First-principles data

Task: estimate the r2SCAN+rVV10 result for the (010) surface of C6H5Br3Se (space group C2/c) (ending in half a plane of Br over 2 Se, from the bulk band edges).
Answer: electron affinity 4.84 eV

Task: estimate the HSE result for the (001) surface plane of Rb₃BAs₂ (space group C2/c, no. 15) (top layer Rb, then As, from the bulk band edges).
Answer: electron affinity 0.43 eV